Computed values

Hf2PtSe3STe2 in No. 8 (ε_biax = +2% in the (001) plane) was studied in rVV10, where its volume equals 26.5 Å³ per atom.